{"formula": "Ti3ZrO8", "sg": "Pmm2", "xc": "PBE", "remark": "doubtful", "CBM effective mass [m₀]": 1.37}
{"formula": "rock-salt calcium monosulfide", "case": "+1.5% biaxial strain in the (001) plane, other dimensions held", "xc": "PBE+D3", "remark": "doubtful", "CBM effective mass [m₀]": 0.43}
{"formula": "gamma-Ge3N4", "sg": "Fd-3m", "xc": "r²SCAN", "CBM effective mass [m₀]": 0.38}
{"formula": "hexagonal diamond elemental silicon", "xc": "rSCAN", "CBM effective mass [m₀]": 0.27, "experiment": "Si (phase not stated): electron mass = 0.19 m_e (light electrons (smaller of two masses))"}
{"formula": "rhombohedral HfPbLa2O6", "sg": "R-3", "case": "at 3 GPa", "xc": "r2SCAN+SOC", "CBM effective mass [m₀]": 1.58}
{"formula": "LaScO3", "sg": "P3m1", "xc": "optB86b-vdW", "CBM effective mass [m₀]": 1.06}
{"formula": "rhombohedral NbTaNa2O6", "sg": "R3", "case": "+1% uniaxial strain along [0001]", "xc": "PBE", "CBM effective mass [m₀]": 0.77}
{"formula": "tetragonal SnHf2SiO8", "sg": "I-4m2", "xc": "PBEsol", "CBM effective mass [m₀]": 0.54}